At the transition-state theory on rev-vdW-DF2//r2SCAN+rVV10 level, trimethoxy(propyl)silane adsorbed on clean Cu(111) surface (10 Pa gas pressure, 1.48 nm² cell) (remark: this method missed its lab check on desorption) shows a log10(equilibrium coverage) of the molecularly adsorbed species at 250 °C, as a fraction of sites and with reactions neglected of -6.6.